native O atom near the a-Al2O3/SnO(001) interface, 2.6 Å into the amorphous Al2O3 from interface 2, total charge +1, reaction: O-H → H on another O, sought towards the channel's middle by r²SCAN+rVV10 + harmonic transition-state theory (remark: one path at one site in one model; only H's modes are counted, with one too many at the saddle; no tunnelling; not checked against measurements) => reverse H/D kinetic isotope effect at 125 °C 1.9, reverse H/D kinetic isotope effect at 400 °C 1.4
aqueous silicon–silicon bond oxidation in the Si(OH)3–SiH2OH cluster model of Si with peracetic acid as the oxidizer, 3 more waters included explicitly, 1 mol dm⁻³ etchant, oxidation proceeds stepwise by r²SCAN-D4/SMD//B3LYP-D4 (remark: this method missed its lab check; a lower path may exist) => effective activation Gibbs energy at 25 °C (maximum rise above the lowest preceding minimum, reactants included) 68.7 kJ/mol, log10 k (Eyring, per bond, k in s⁻¹, 25 °C, 1 M etchant) 0.8
Co (Fm-3m), solute Cu on the (111) surface, unreconstructed (332) vicinal face, close-packed B ledges with triangular microfacets, 11.3 Å terraces, Cu(ad) in an hcp hollow on the terrace, one per 7.3 Å of ledge by DFT (PBEsol) (remark: converged only to about 0.04 eV) => change in work function (Φ − Φ_clean) -0.41 eV
SiHCl2I + HI → SiHClI2 + HCl (gas-phase protonolysis) by PW6B95-D3(BJ)//ωB97X-D3(BJ) => reaction enthalpy ΔHr (298 K) 14.7 kJ/mol
lone Co atom adsorbed on Cu(110) with both in-plane lattice constants expanded by 1.5% by transition-state theory on PBEsol with r²SCAN+rVV10's prefactor (remark: not checked against measurements; the adatom is metastable, as it's lower once it enters or rearranges the surface) => hopping rate per path in the second easiest direction at 25 °C 3.2e-16 s⁻¹, hopping rate per path in the second easiest direction at 100 °C 1.4e-10 s⁻¹, hopping rate per path in the second easiest direction at 250 °C 0.00036 s⁻¹, hopping rate per path in the second easiest direction at 400 °C 1.3 s⁻¹
ZrSiO4 (I41/amd), Y on Zr's site next to interstitial H, charge -1, spin 1/2, about C1 symmetry, nucleus: O with 1 Si at 1.61 Å and 2 Zr at 2.18 to 2.20 Å, 2.2 Å from the atom with the most spin by r²SCAN on HSE06 geometries (remark: this charge is never the stable one) => spin density integrated over the atom's Voronoi cell 0.040 electrons
clean Si(111)-(2×2) adatom–rest-atom surface, surface Si atom (bonded to 4 Si; 1.0 Å below the adsorbate-free surface's top heavy atom) beside reacted AlMe2Cl (split into CH3AlCl (on Si) and CH3 (on Si)), θ = 0.65 nm⁻² by r²SCAN+rVV10 (remark: the real surface's full reconstruction is left out; other products may be lower) => shortest Si–Si bond length 2.38 Å, d_max(Si–Si) 2.56 Å
amorphous oxide of In and Ga in the atomic ratio 2:1, O atom (neighbours In at 2.06 Å (which has 5 O), In at 2.15 Å (6 O), In at 2.20 Å (6 O), In at 2.36 Å (6 O)), no defects, quench #3, broadening = 1 eV, energy calibrated to expt. ZnO peak by LAK with a full core hole on r²SCAN geometries (remark: such values missed their lab check; a learned potential made the glass) => leading-edge position of the O K-edge XAS at σ_abs = 0.25 Mb 531.27 eV, O K-edge XAS centroid (528–548 eV) 538.19 eV, E_peak (O K-edge XAS, peak 1 of 3) 533.0 eV, O K-edge XAS peak position (peak 2 of 3) 535.5 eV, O K-edge XANES peak position (peak 3 of 3) 538.9 eV
Si–N bond cleavage in Si(NH2)2(OH)-NH2 (a silicon nitride cluster model) by HF2⁻ with NH4⁺ in aqueous solution, 3 additional explicit water molecules, 1 M preassociated etchant, associative pathway by ωB97M-V/C-PCM//B3LYP-D4 (remark: this method missed its lab check; the change with temperature is unreliable; ωB97M-V's Si-N barriers are far below those from measured etch rates) => common logarithm of the transition-state theory (TST) rate per bond per second with 1 molar pre-associated etchant at 80 °C 7.4
reaction HI* + O* → OH* + I* on Sc/Si-terminated ScSi(010) (axes c < a < b) by RPBE//rev-vdW-DF2 => activation energy relative to the separately adsorbed reactants 0.03 eV
surface reaction SiH2Cl2* → SiH2Cl* + Cl* over IrSi(011), Si-terminated, axes b < a < c, with a preadsorbed Si density of 7.6 per nm², surface cell area 1.57 nm² by optB88-vdW//rev-vdW-DF2 (remark: the same calculation in rev-vdW-DF2 missed its lab check on clean surfaces' barriers; the clean surface's value is doubtful; it binds differently on the clean surface) => transition-state energy relative to that on the clean surface, both referenced to the gas phase 0.48 eV
substrate-free film of 5 cation planes cleaved parallel to (111) from a rhombohedral HfO2 crystal (R3), (hkl) on the 5.1 × 5.1 × 5.1 Å cell, HF coverage of 1 per 44 Å² in-plane cell on each side, faces designated by the polarization before relaxation by one-shot HSE06 on r²SCAN+rVV10 orbitals and geometries (remark: not checked against measurements; the film left that phase as it relaxed, and what it became depends on the search; rough, as the bare film leaves this phase) => ΔE_ads per HF vs. the bare slab (exothermic if negative) -1.976 eV
zinc-blende GaAs, Si-for-Ga substitution next to a N-for-As substitution, energetically preferred configuration in each charge state by HSE06 hybrid DFT => lowest diagonal component of the elastic dipole tensor in its principal axes, for charge state -1 and a Fermi level at the valence band edge (positive if it swells the crystal) -20.2 eV, second-largest principal value of the elastic dipole tensor Pij at q = -1 with the Fermi level at the valence band edge (positive sign for expansion) -15.6 eV, elastic dipole tensor, max. principal value (q = -1, EF at VBM, > 0 for expansion) 1.4 eV
α-cristobalite SiO2(101) surface with 4.9 single silanol groups per nm², band of the bend of OH bonded to Si (mixed with the Si-O stretch of OH bonded to Si; motion of the slab's own bonds; the higher in wavenumber of 2 such; 3 modes per cell) at the reacting site before the step O-SiMe3* + Si2Cl6 → O-Si(SiCl3)Cl2* + SiMe3Cl (earlier: SiMe3(NMe2) binds at O-H and loses NMe2 as HNMe2; SiCl3 = trichlorosilyl), cell area 1.6 nm² by r²SCAN+rVV10 (remark: such values missed their lab check in r2SCAN+rVV10) => mean harmonic wavenumber weighted by IR intensity 981 cm⁻¹
SiH2I2* → SiH2I* + I* on the Si-terminated tetragonal MoSi2(112) surface with 1.8 C6H6/nm² preadsorbed, surface cell area 1.65 nm² by optB88-vdW//rev-vdW-DF2 (remark: not checked against measurements; an adsorbed state may be short-lived) => reaction energy for separately adsorbed reactants and products -1.05 eV
polar orthorhombic (Pca21) Hf0.25Zr0.75O2 with Ba on 3.12% of the cation sites and compensating vacancies on 1.56% of the O sites, stress-free, one quasi-random Zr24Hf7BaO63 cell, lowest unconstrained path found for polarization reversal in 32 formula units by r²SCAN+rVV10 => volume per cation at the transition state 33.76 Å3, computed E_gap (at the transition state) 4.20 eV